Formula  Symmetry  Case  Theory  Remark  Result
ordered In0.25Al0.75P  P-43m  point defect Nb_{Al}, an ordered alloy, with the pure elements as reservoirs  r2SCAN with HSE06 band edges  not checked against measurements  formation energy for EF in the middle of the band gap 1.93 eV; favoured charge state with the Fermi energy at the middle of the band gap 0.00 e
molybdenum monophosphide  P-6m2  Os diffusing interstitially  PBEsol on r2SCAN geometries  not checked against measurements  activation energy for migration within the (001) plane 1.38 eV; migration barrier in all three dimensions 1.77 eV; solution energy at the highest saddle point, relative to bulk Os 8.19 eV
adsorbed palladium cluster of 6 atoms on clean GaAs(110)  -  lowest form found, unreacted with the surface  r2SCAN+rVV10  this method missed its lab check; an atom lies within the surface; a larger cell may hold a lower, longer shape; rests on an intact structure that is metastable against reacting with the surface; this method wrongly makes the bulk metal magnetic  formation energy per atom with respect to bulk metal 0.48 eV
lone Ir atom adsorbed on Ti(0001) with both in-plane lattice constants expanded by 3%  -  -  transition-state theory on RPBE with PBEsol's prefactor  not checked against measurements; the prefactor is assumed, and may be tenfold off  single-path rate of place exchange between adatom and surface atom at 25 °C 3.4e-10 s⁻¹; single-path rate of place exchange between adatom and surface atom at 100 °C 8.3e-06 s⁻¹; single-path rate of place exchange between adatom and surface atom at 250 °C 0.84 s⁻¹
α-calcium difluoride  -  point defect Zr_{Ca}  DFT-r2SCAN  -  shortest Zr–F bond length, q = -2 2.34 Å; Zr displacement from the ideal lattice site, charge state -2 0.30 Å
baddeleyite-type hafnium(IV) oxide  -  Y_{Hf}-F_{O} complex, charge -1, spin 1/2, on the O site with 3 Hf at a mean 2.08 Å, about C1 symmetry, nucleus: O with 4 Hf at 2.12 to 2.29 Å, 2.12 Å from the atom with the most spin  DFT-HSE06  -  Fermi contact hyperfine coupling a_iso of ¹⁷O -4.32 MHz; anisotropic ¹⁷O hyperfine coupling constant b (A∥ = a + 2b) -7.16 MHz; nuclear quadrupole coupling constant of ¹⁷O 0.37 MHz; EFG asymmetry parameter η 0.76; Voronoi atomic spin population ρ 0.090 electrons; Np↑ − Np↓ in the atom's PAW sphere 0.022 electrons
interstitial O near the monoclinic HfO2(001)/amorphous SiO2 interface  -  2.1 Å into the monoclinic HfO2 from interface 1, bonded to 1 O at charge +2, bonded to 1 Hf + 2 Si at charge -2  DFT-r2SCAN  one site in one model; shallow levels aren't counted; includes a wider rearrangement of the stack; the defect moves or rebonds away from this site; its depth differs with its charge  lowest-formation-energy charge state at the VBM of monoclinic HfO2 2 e; lowest-energy charge state with EF at the CBM of monoclinic HfO2 -2 e
Si vacancy close to the SiO2/strained Si0.75Ge0.25(001) interface (in-plane lattice constant of Si)  -  3.5 Å into the Si0.75Ge0.25 from interface 1, at a site bonded to 1 Ge + 3 Si  DFT-r2SCAN  one site in one model; shallow levels aren't counted; a nearby site is lower; a lower state of another sort isn't counted; includes a wider rearrangement of the stack  equilibrium charge state with EF = E_VBM of Si0.75Ge0.25 0.00 e; q (EF at Si0.75Ge0.25 CBM) -2 e
amorphous Ga-Zn mixed oxide with a molar Ga-to-Zn ratio of 1:1  -  Zn atom (bonded to 4 O; 3.74 Å from the defect) at an O vacancy holding two H (charge +2; as one H on metal and a hydroxyl; the missing O was bonded to 2 Ga and 1 Zn; nearest metals Zn at 1.7 Å, Ga at 1.8 Å, Ga at 3.0 Å, Ga at 3.1 Å and Ga at 3.6 Å)  HSE06 on r2SCAN geometries  such values missed their lab check; a learned potential made the glass; includes a lasting rearrangement of the glass  ⁶⁷Zn NMR quadrupolar coupling parameter C_Q 29.1 MHz
the reaction SiH3CH3* → SiH2CH3* + H* on Si-terminated PtSi(011) (axes b < a < c) precovered with 15.8 Si per nm²  -  1.58 nm² cell  r2SCAN+rVV10//rev-vdW-DF2  the same calculation in rev-vdW-DF2 missed its lab check on clean surfaces' barriers; the surface itself rearranges; the search may have missed a lower arrangement of the layer  activation barrier relative to the adsorbed reactant 0.70 eV; Ea,app (from the gas-phase reactant) 0.36 eV
amorphous phase of In2O3  -  reaction In-O + NH3 → In-NH2 + H-O of one molecule with one In-O bond, at one 2.15 Å bond picked as typical, with the attacked In bonded to 5 O, and the leaving O to 4 In at angles of 99°, 102° and 107° to the bond  r2SCAN+rVV10  a learned potential made the glass; other bonds change too; the attacked bond doesn't fully break  zero-point contribution to the energy of reaction (referenced to the isolated molecule and pristine glass) 0.11 eV
aqueous Si(OSiH3)(OH)2-OSiH3 + H3PO4 reaction (Si–O cleavage, SiO2 cluster model)  -  no further explicit waters, etchant at 1 mol/L, associative path  LC-ωPBE-D3(BJ)/SMD//B3LYP-D4  this method missed its lab check; in ωB97M-V/SMD it lies below a neighboring minimum, so is no barrier from that side  relative free energy of TS2 at 25 °C (Si-O cleavage, separated reactants taken as zero) 60.9 kJ/mol
HF2⁻-induced rupture of the Si–Si bond in the model SiGe cluster SiF3-Si(SiH3)(GeH3)2 in water  -  3 further explicit waters, etchant at 1 mol/L, associative path  B3LYP-D4/C-PCM  this method missed its lab check; a lower path may exist  Gibbs free energy increase at 25 °C between the two points that define the ωB97M-V barrier 55.8 kJ/mol
encounter complex of Pt(CH3)2(CO)2 and SiCl2 preceding the gas-phase insertion that yields Pt(SiCl2CH3)(CH3)(CO)2  -  singlet  ωB97X-D3(BJ)  -  distance between the Pt and C atoms whose bond is broken in the reaction 2.08 Å; Mayer bond order for the platinum–carbon bond that undergoes cleavage in the reaction 0.90; r_Pt–Si (bond formed during the reaction) 2.56 Å; Mayer bond index of the Pt-Si bond that the reaction creates 0.54; r_Si–C (bond formed during the reaction) 3.37 Å; Mayer bond index of the Si-C bond that the reaction creates 0.03
Ni(111) with an adatom  -  reaction Ni* + 3 PF3(g) → Ni(PF3)3(g) at the added Ni atom (originally bonded to 3 Ni), 1.30 nm² cell  RPBE//r2SCAN+rVV10  not checked against measurements  total reaction energy per atom removed -1.37 eV
NiCl2 adsorbed on Ni-terminated δ-Ni2Si(100) (axes b < a < c) precovered with 11.5 H per nm²  -  1.05 nm² cell  RPBE//rev-vdW-DF2  the same calculation in rev-vdW-DF2 missed its lab check on clean surfaces  surface binding energy of the adsorbate, Eb (negative if bound) -1.44 eV; change in adsorption energy relative to the clean surface (positive = weaker binding) 1.31 eV
monoclinic (P21/c) Hf0.5Zr0.5O2 with Li on 6.25% of the cation sites and compensating vacancies on 4.69% of the O sites  -  stress-free, one quasi-random Hf15Zr15Li2O61 cell  r2SCAN+rVV10  -  ECN(O) 3.4; mean bond distance of O to its bonded neighbours 2.121 Å
AlN(0001), with three F for every four top Al atoms  -  surface Al atom (bonded to F and 3 N; 1.7 Å below the adsorbate-free surface's top heavy atom; one of 2 alike) beside reacted GaMe3 (split into C2H6Ga (on Al and F) and CH3 (on Al)), coverage 1.00 per nm²  r2SCAN ΔSCF on r2SCAN+rVV10 geometries  its lab check passed, but had no case like this; the slab has an unscreened polarization field; the slab's own field lowers the top's lines by roughly 0.55 eV against the substrate's; its calibration, in a metal, may not carry over; other products may be lower  BE(Al 2p3/2) relative to E_vac of the surface prior to adsorption (single-line experimental calibration) 79.52 eV
decomposition of adsorbed AlCp(N(CH3)2)2 to adsorbed AlCp(N(CH3)2) and adsorbed N(CH3)2 on the Al/Ir-terminated (110) surface of IrAl  -  -  r2SCAN+rVV10//rev-vdW-DF2  the same calculation in rev-vdW-DF2 missed its lab check; an adsorbate's ring lies on the surface, and has nearly left its metal  activation barrier relative to the adsorbed reactant 1.17 eV
α-aluminum(III) oxide  R-3c  V_{O}-La_{Al} complex, net spin 1 μB at charge +1 and 0 μB at charge 0  DFT-r2SCAN  such energies were too low in their lab check  vertical emission energy for radiative capture of an electron by the defect in charge state +1 1.76 eV; vertical electron photoionization energy of the defect in charge state 0 4.54 eV; vertical emission energy for radiative capture of a hole by the defect in charge state 0 2.61 eV; vertical hole photoionization energy of the defect in charge state +1 5.39 eV
H* on Al-terminated θ-CuAl2(001) with 7.5 I* per nm²  -  1.46 nm² cell  r2SCAN+rVV10//rev-vdW-DF2  the same calculation in rev-vdW-DF2 missed its lab check on clean surfaces; the surface itself rearranges; may include a further rebuilding of the surface  formation energy relative to H2(g) 0.01 eV; change in adsorption energy relative to the clean surface (positive = weaker binding) 0.09 eV
a shorted capacitor of wurtzite Al0.67Sc0.33N (0001) on Pt(111) and under Pd(111)  -  8 cation planes thick, ordered alloy with zigzag chains of the rarer cation, fcc Pt and fcc Pd strained to fit the film, abrupt single-domain model, at the top electrode  RPBE on r2SCAN+rVV10 geometries  the same calculation in r2SCAN+rVV10 missed its lab check; includes any change in the interface's bonding  change in electron barrier height on polarisation reversal (pointing away from the electrode minus towards it) 0.23 eV
amorphous In-Zn oxide (In:Zn = 1:1)  -  Zn atom (bonded to 4 O; 2.54 Å from the defect) at an O vacancy with one H 2.0 Å away (charge -1; as H on metal; the missing O was bonded to 1 In and 3 Zn; the metals nearest to the vacant site are In at 1.6 Å, Zn at 1.9 Å, Zn at 2.1 Å, Zn at 2.6 Å and Zn at 3.3 Å)  DFT-r2SCAN  not checked against measurements; a learned potential made the glass; it may ionize in a larger cell; metals trap two of the electrons, and in HSE06 such forms are almost never as stable as charge +1; without the cell's charged background, about 0.2 eV higher per unit of positive charge; with the core hole its sign may differ  initial-state Zn 1s core-level binding energy shift relative to the Zn average in the defect-free film -0.02 eV; ΔEB(Zn 1s, initial state) with respect to the same site in the defect-free cell 0.07 eV
OH-terminated α-cristobalite SiO2(101), 4.9 single SiOH/nm²  -  reaction O-AlMeCl* + O3 → O-AlCl(OOOMe)* (oxidant's insertion; following O-H* + AlMe2Cl → O-AlMeCl* + CH4; the grafted Al is bonded to one O and one OH of the surface), 1.63 nm² cell  r2SCAN+rVV10  -  r(Al-O), bond formed, in the product geometry 1.78 Å; r(C-O), bond formed, in the product geometry 1.43 Å
reaction of BI(CH3)2 with HI to form BI2CH3 and CH4 in the gas phase  -  -  ωB97M-V//ωB97X-D3(BJ)  this method missed its lab check on activation energies  activation enthalpy at 298 K relative to the separated reactants on the singlet surface 98.2 kJ/mol
O-vacancy defect near the interface between SiO2 and Si(110)  -  0.7 Å into the amorphous SiO2 from interface 1, at a site bonded to 2 Si  DFT-HSE06  one site in one model  total spin moment in charge state 0 0.00 μ_B; shortest distance between Si atoms on opposite sides of the vacancy, charge state 0 2.53 Å
amorphous InGaZnO4 generated with a cooling rate of 3 K/ps  -  O atom (bonded to 1 In, 1 Ga and 1 Zn; 3.75 Å from the defect) at interstitial H (charge +1; as a hydroxyl; nearest metals Zn at 2.3 Å, Zn at 2.4 Å, Zn at 2.5 Å, Ga at 2.6 Å and In at 2.9 Å)  DFT-r2SCAN  such values missed their lab check; a learned potential made the glass; includes a lasting rearrangement of the glass  nuclear quadrupole coupling constant C_Q of ¹⁷O 5.24 MHz; EFG asymmetry parameter η 0.09
amorphous In-Zn mixed oxide with a molar In-to-Zn ratio of 1:2  -  Zn atom (with a share of the trapped electrons; neighbours O at 1.94, 1.97 and 2.12 Å; nearest metal In at 2.64 Å; 4.17 Å from the defect) at interstitial H (charge -1; as a hydroxyl; nearest metals Zn at 2.2 Å, Zn at 2.4 Å, Zn at 2.5 Å, In at 2.7 Å and In at 2.7 Å)  r2SCAN ΔSCF  not checked against measurements; a learned potential made the glass; metals trap two of the electrons, and in HSE06 such forms are almost never as stable as charge +1; includes a lasting rearrangement of the glass; without the cell's charged background, about 0.2 eV higher per unit of positive charge  Zn 2p core-level binding energy shift relative to the Zn average in the defect-free film 0.30 eV
germanium  Fd-3m  ordered substitutional alloy with Al occupying 1/16 of the Ge sites, neutral Ge15Al cell of symmetry F-43m, in shear on (111) along [11-2], other stresses relaxed  RPBE  not checked against measurements; earlier instabilities weren't tested  ideal shear strength τ_max (first peak of true stress vs. strain) 4.85 GPa; critical engineering shear strain at the stress peak 28 %; change in ideal shear strength relative to the pure host -1.9 %
the transition state of the gas-phase silylation BBr3 + Si2Cl6 → BBr2SiCl3 + SiBrCl3  -  singlet path  ωB97X-D3(BJ)  -  bond-forming Si···Br distance 2.76 Å; Mayer bond order (MBO) of the Si–Br bond being formed 0.30
Ni2Al3  P-3m1  freestanding [2-1-10]-oriented nanowire, 0.66 nm in diameter,, 10 atoms per repeat, as Al6Ni4  DFT-r2SCAN  -  average change in bond distances from the unrelaxed bulk cut to the optimized geometry -2.1 %; max. NW cross-sectional width (nucleus to nucleus) 5.6 Å
In-Ga-Zn oxide (amorphous, 10:1:1 metal atomic ratio)  -  O atom (neighbours Ga at 1.89 Å (which has 4 O), In at 2.19 Å (5 O), In at 2.20 Å (5 O), In at 2.51 Å (6 O)), defect-free, quenched sample 5, 1 eV broadening, energy scale calibrated to ZnO's measured peak  r2SCAN with half a core hole  such values missed their lab check; a learned potential made the glass  O K-edge onset energy (σ = 0.25 Mb) 531.53 eV; normalized first moment of the O K-edge XAS spectrum over 528–548 eV 538.46 eV; O K-edge XAS peak position (1st of 3 peaks) 533.2 eV; photon energy of O K-edge absorption peak 2 of 3 537.2 eV; O K-edge absorption peak energy (3rd of 3 peaks) 538.8 eV